First-principles data

[r2SCAN+rVV10] HgHfSe2 (P-3m1, no. 164): shear modulus = 19 GPa, Young's modulus = 47 GPa
[r2SCAN] Li2TiGeO5 (P1): shear modulus = 64 GPa, Young's modulus = 150 GPa
[r2SCAN] Pt2Sb (I4/mcm, no. 140): shear modulus = 41 GPa, Young's modulus = 113 GPa
[r2SCAN] stannite Cu2ZnGeS4 (I-42m, no. 121): shear modulus = 37 GPa, Young's modulus = 97 GPa
[r2SCAN] spinel Y2CdSe4 (Fd-3m): shear modulus = 20 GPa, Young's modulus = 53 GPa
[r2SCAN] YRh2 (Fd-3m): shear modulus = 65.9 GPa, Young's modulus = 175 GPa
[PBE] SrCeN2 (R-3m, no. 166): shear modulus = 59.8 GPa, Young's modulus = 153 GPa
[r2SCAN] SmGaSb2 (C2221): shear modulus = 38.2 GPa, Young's modulus = 96 GPa
[PBE] GdOs2 (P6_3/mmc, no. 194): shear modulus = 44.2 GPa, Young's modulus = 124 GPa
[r2SCAN] CaO2 (Cmce, no. 64): shear modulus = 47 GPa, Young's modulus = 122 GPa
[r2SCAN] beta-WB (Cmcm, no. 63): shear modulus = 209 GPa, Young's modulus = 525 GPa [experiment: Young's modulus = 608 GPa (β, orthorhombic Bf CrB-type)]
[r2SCAN] Cr3GaC (Pm-3m, no. 221), NSP calculation: shear modulus = 113 GPa, Young's modulus = 293 GPa
[r2SCAN] Ti2CO (Fd-3m, no. 227): shear modulus = 149 GPa, Young's modulus = 371 GPa
[r2SCAN] NbGaAl2 (I-4m2, no. 119): shear modulus = 110.4 GPa, Young's modulus = 261 GPa
[r2SCAN] Gd3Tm3AuBi2 (P-62m, no. 189): shear modulus = 35 GPa, Young's modulus = 89 GPa
[r2SCAN] W2FeCoSi2 (Ama2, no. 40), NSP calculation: shear modulus = 170 GPa, Young's modulus = 430 GPa
[r2SCAN] YOsIr (Imma): shear modulus = 70 GPa, Young's modulus = 190 GPa
[r2SCAN] LuCoGa5 (P4/mmm, no. 123): shear modulus = 61.1 GPa, Young's modulus = 153 GPa
[r2SCAN] Ni2FeAl (Fm-3m, no. 225): shear modulus = 41.6 GPa, Young's modulus = 116 GPa
[PBE] Hf2WCoB4 (Immm): shear modulus = 141 GPa, Young's modulus = 348 GPa
[r2SCAN] YCoB4 (Cmmm, no. 65): shear modulus = 174 GPa, Young's modulus = 401 GPa
[PBE] Ce2B7C (P4bm, no. 100): shear modulus = 183.5 GPa, Young's modulus = 419 GPa
[r2SCAN] Rb2PdC2 (P-3m1, no. 164): shear modulus = 14 GPa, Young's modulus = 38 GPa
[r2SCAN] ZrMoSi (Pnma, no. 62): shear modulus = 107.2 GPa, Young's modulus = 270 GPa